Computed values

Q: What does mBEEF give for Ca₂AuB [R3m] (on the lattice of Ca2IrB)?
A: The density of states N(E) averaged over approximately E_F ± 0.2 eV is 0.675 states/eV per atom.

Task: estimate the PET-OMat-S (machine-learned potential) result for TiSiC₂ [P-4m2] (at 10 GPa).
Answer: mean atomic volume 11.4 A^3/atom

Task: estimate the HISS result for AlIn2As3 [P6322].
Answer: mean atomic volume 21.2 A^3/atom

Q: What does vdW-DF-cx give for β-yttrium trialuminide?
A: The density of states N(E) averaged over approximately E_F ± 0.4 eV is 0.344 states/eV per atom and the E − E(P63/mmc) is -3.75 meV per atom.

Q: What does mBJ give for RbAg₂CuS₂ [I4/mmm]?
A: The calculated E_g is 1.40 eV.

Q: What does PBEsol give for LiSbS [C2/m] (at 3 GPa)?
A: The mean atomic volume is 20.2 A^3/atom.

Q: What does mBEEF give for RuAl₂ [Fddd] (-1.5% uniaxial strain along [010])?
A: The strain-induced change in total energy is 3.285 meV per atom and the σ_uniaxial (tensile > 0) is -5.131 GPa.

Q: What does BEEF-vdW give for ScAlN₂ [R3m] (+3% biaxial strain in the (0001) plane, other dimensions held) (remark: without LO-TO splitting)?
A: The highest optical phonon frequency at Γ is 637 cm^-1.

Q: What does PET-OMat-S (machine-learned potential) give for CdHg₄Zn₃S₈ [P3m1]?
A: The elastic constant C44 is 18.88 GPa, the Poisson's ratio (Voigt–Reuss–Hill average) is 0.336, the polycrystalline P-wave velocity is 3.741 km s⁻¹, the transverse sound velocity v_t of the polycrystalline aggregate is 1.861 km s⁻¹ and the Debye temperature from elastic wave velocities is 214.8 K.

Q: What does GW (G0W0 from PBE) give for In2O3 [Pbcn] (-1.5% uniaxial strain along [010])?
A: The calculated E_g is 1.90 eV.
Measurements on unstrained In2O3 (Ia-3) find a band gap of 2.6 eV.

Task: estimate the PET-MAD-S 1.6 (machine-learned potential) result for Na₂LiRhH₆ [P-3m1].
Answer: Voigt–Reuss–Hill shear modulus 10.27 GPa, Young's modulus (Voigt–Reuss–Hill average) 26.62 GPa, elastic constant C11 51.49 GPa, elastic constant C12 12.48 GPa, elastic constant C13 -1.16 GPa and elastic constant C33 72.05 GPa

Q: What does HSE06 give for CdZn₄Te₄S [I-4]?
A: The formation energy from the elements is -0.65 eV atom⁻¹.

Task: estimate the rMS-RPBEl result for Ti₄ZnInN₂ [P-6m2] (-3% uniaxial strain along [1-100]).
Answer: density of states N(E) averaged over approximately E_F ± 0.2 eV 0.455 states/eV per atom

Task: estimate the PBEsol result for Ba₄S₃O [C2/m] (remark: without LO-TO splitting).
Answer: highest optical phonon frequency at Γ 279 cm^-1

Q: What does r²SCAN give for Ca6PtAg [Amm2] (+2.25% uniaxial strain along [010]) (remark: without LO-TO splitting)?
A: The highest optical phonon frequency at Γ is 198 cm^-1.

Task: estimate the r²SCAN result for Al₂B₅N₆P [R3m].
Answer: a 2.825 angstrom, c 48.65 angstrom, density ρ 3.304 g/cm³, nearest-neighbor distance averaged over all atoms 1.629 angstrom, shortest P–X distance (X in the first shell) 1.825 angstrom and longest P–X distance (X = first-shell neighbor) 1.962 angstrom